1. Ga2InN3 (Imm2): AM05 calculated min. direct gap 0.764 eV
2. Nb2WB6 (R-3m), on the lattice of Mo2WB6: HISS lowest zone-center optical phonon frequency (negative if imaginary) 111.4 1/cm
3. Pb3ZrLa4O4 (I4mm): HSE12s+SOC calculated electronic band gap 0.00 eV
4. AgFrF5 (C2/m), ε_biax = +1% in the (010) plane: DFT-r2SCAN lowest zone-center optical phonon frequency (negative if imaginary) 44.92 1/cm
5. Ga8PAs3Sb4 (R3m): PET-MAD-S 1.6 (machine-learned potential) B0 57 GPa
6. NiRhSb (P4/nmm): DFT-PBEsol lowest zone-center optical phonon frequency (negative if imaginary) 79.53 1/cm, ρab (phonon-limited, 300 K) 12.53 μΩ·cm, phonon-limited electrical resistivity ρc at room temperature 16.36 μΩ·cm, electron-phonon interaction constant lambda 0.111, electron mean free path (EMFP) at room temperature 23.32 nm
7. CaLa2Ga (P4mm): PET-MAD-S 1.6 (machine-learned potential) elastic stiffness constant C44 23.94 GPa, νH 0.291, vL (polycrystal) 3.047 km/s, shear sound speed (polycrystalline) 1.655 km/s, Debye temperature derived from elastic moduli 173.4 K
8. ZnYSi (I4_1md): HISS average volume per atom 19.7 Å³/atom
9. V3Cu2 (I4/mmm), at 6 GPa: HISS calculated electronic band gap 0.00 eV
10. PtSn2Mo2S10 (P-3m1): DFT-HSE06 magnetic moment per atom 0.02 μB per atom
11. Al4NbZr (F-43m): DFT-HSE06 (remark: without LO-TO splitting) highest-frequency Γ mode without LO–TO splitting 520 1/cm
12. Na2KBN2 (I4/mmm): DFT-PBEsol lowest zone-center optical phonon frequency (negative if imaginary) 91.87 1/cm
13. Sn2S3Se (Ima2), -1% biaxial strain in the (001) plane: TASK calculated electronic band gap 1.60 eV
14. RbCsGeCl4 (I4mm), under uniaxial strain of +2% in the [110] direction: DFT-HSE06 cell parameter a 5.295 angstrom, cell parameter along the c axis 16.93 angstrom, crystal density 3.029 g/cc, nearest-neighbor distance averaged over all atoms 2.847 angstrom, shortest bond length from Ge to its first coordination sphere 2.505 angstrom, maximum first-shell bond length around germanium 2.883 angstrom
15. HfNi2As2 (P-3m1): PET-OMat-S (machine-learned potential) elastic stiffness constant C44 3.58 GPa, νH 0.439
16. Zr2SiN (R-3m): DFT-PBEsol average volume per atom 15.3 Å³/atom
17. ordered In0.125Ga0.875Sb (F-43m): DFT-PBEsol average κL at room temperature 16.78 W m-1 K-1, lattice thermal conductivity (κxx + κyy + κzz)/3 at room temperature with one isotope per element 16.99 W m-1 K-1 [experiment: In0.125Ga0.875Sb (alloy, F-43m): thermal conductivity 0.08 W/(cm K) (polycrystal, 300 K)]
18. YKFr2Cl6 (Fm-3m): LDA+SOC average volume per atom 32.0 Å³/atom
19. α-carbon monoxide: HSE06+D3 calculated electronic band gap 8.04 eV
20. NbTa3CN3 (Pm): PBEsol+DMFT largest lasting magnetic moment of any d shell in the paramagnetic regime 0.063 μ_B, max. instantaneous d moment 1.604 μ_B, quasiparticle mass renormalization 1.022
21. KHSe (R3m): DFT-r2SCAN lowest zone-center optical phonon frequency (negative if imaginary) 93.33 1/cm
22. Tl2Ag2SeTe (P-6m2): DFT-HSE06 average volume per atom 29.0 Å³/atom
23. chromium dioxide (Pa-3): PBEsol+DMFT largest lasting magnetic moment of any d shell in the paramagnetic regime 1.985 μ_B, max. instantaneous d moment 2.434 μ_B, quasiparticle mass renormalization 5.056
24. ScCuSe2 (I-42d): r2SCAN+SOC average volume per atom 24.2 Å³/atom